{"formula": "HfOS", "sg": "P213, No. 198", "case": "vacancy on the O sublattice", "xc": "DD-RSH-CAM", "remark": "further charges may be stable", "transition level above valence band (+2/+1) [eV]": 2.15, "transition level below conduction band (+2/+1) [eV]": 2.21, "transition level above valence band (+1/0) [eV]": 2.63, "transition level below conduction band (+1/0) [eV]": 1.73}
{"formula": "AgBa2O6Te(1 0 1) slab", "sg": "I4/m, No. 87", "case": "O-terminated, with Ba, O and O beneath, from the bulk band edges", "xc": "DFT (r2SCAN)", "electron affinity [eV]": 5.02}
{"formula": "Ba3GeO(0 0 1) slab", "sg": "I4/mcm, No. 140", "case": "terminated by half a layer of Ba2O, with BaGe beneath", "xc": "r2SCAN+rVV10", "tensile surface stress averaged over directions [N/m]": 0.5}
{"formula": "BiMgO3(0 0 1) slab", "sg": "P21/c, No. 14", "case": "MgO-terminated, with MgO beneath, from the bulk band edges", "xc": "hybrid DFT (HSE06)", "electron affinity [eV]": 4.25}
{"formula": "Y3CuGeSe7", "sg": "P63", "case": "Cu vacancy", "xc": "r2SCAN with HSE06 band edges", "transition level above valence band (+1/0) [eV]": 0.09, "transition level below conduction band (+1/0) [eV]": 1.97, "transition level above valence band (0/-1) [eV]": 0.24, "transition level below conduction band (0/-1) [eV]": 1.82}
{"formula": "Ba3LaO9Ru2", "sg": "P63/mmc, No. 194", "xc": "DFT (r2SCAN)", "nearest neighbours (Ru–O) [Å]": 1.92, "nearest neighbours (La–O) [Å]": 2.34, "nearest neighbours (Ba–O) [Å]": 2.77}
{"formula": "HfSiO4", "sg": "I41/amd", "case": "N on O's site next to Y on Hf's site", "xc": "hybrid DFT (HSE06)", "binding energy (positive if they attract) (Fermi level at mid-gap) [eV]": -0.70, "binding energy (positive if they attract) (Fermi level at the conduction band's bottom) [eV]": -0.70, "binding energy (positive if they attract) (between neutral defects) [eV]": 1.51}
{"formula": "Ge4La2Pd3Ru(0 0 1) slab", "sg": "P-4m2, No. 115", "case": "terminated by half a layer of La, with Pd beneath", "xc": "DFT (r2SCAN)", "work function [eV]": 2.04}
{"formula": "As4Ba3(1 0 1) slab", "sg": "Fdd2, No. 43", "case": "terminated by 2 As, with 3 Ba beneath, from the bulk band edges", "xc": "r2SCAN+rVV10", "ionization potential [eV]": 3.70}
{"formula": "AuSn(1 1 0) slab", "sg": "P21/m, No. 11", "case": "AuSn-terminated, with AuSn beneath", "xc": "DFT (r2SCAN)", "surface energy [J/m²]": 0.42}
{"formula": "2H-MoS2", "case": "vacancy on the S sublattice paired with a Ta substitutional on Mo", "xc": "hybrid DFT (HSE06)", "transition level above valence band (-1/-2) [eV]": 1.35, "transition level below conduction band (-1/-2) [eV]": 0.09}
{"formula": "Cu2InBSe4", "sg": "I-4", "case": "(110) surface, ending in Se over CuB, from the bulk band edges", "xc": "DFT (r2SCAN)", "electron affinity [eV]": 4.34}
{"formula": "CuAl0.25Ga0.75S2", "sg": "I-42d", "case": "random alloy", "xc": "DFT (r2SCAN)", "mean nearest neighbour distances (Al–S) [Å]": 2.27, "mean nearest neighbour distances (Ga–S) [Å]": 2.29}
{"formula": "wurtsalt N2ZnZr", "xc": "DFT (r2SCAN)", "energy above hull [meV/atom]": 0.0, "cohesive energy [eV/atom]": 5.31, "density [g/cm³]": 6.24}
{"formula": "Cu2HgO4", "sg": "I41/a", "case": "La on Hg's site, in equilibrium with the phases into which the crystal would decompose", "xc": "r2SCAN with HSE06 band edges", "remark": "further charges may be stable", "formation energy with Fermi level at valence band top (charge +1) [eV]": -1.54}
{"formula": "delafossite AgInO2", "sg": "R-3m", "case": "Ag vacancy, in equilibrium with the phases into which the crystal would decompose", "xc": "r2SCAN with HSE06 band edges", "formation energy with Fermi level in mid gap [eV]": 1.73}